We ran DD-PBE0 on HSE06 geometries on the Ca_Hf-Cuᵢ complex in monoclinic HfO₂ in P2₁/c (charge +2, spin 1/2, about C1 symmetry, nucleus: Ca with 7 O at 2.18 to 2.39 Å and 1 Cu at 2.56 Å, part of the defect, 2.37 Å from the atom with the most spin) (remark: the isotropic part lacks core polarization) and found that its ⁴³Ca Fermi contact coupling is -2.60 MHz and its anisotropic ⁴³Ca hyperfine constant b (A∥ = a + 2b) is -1.40 MHz.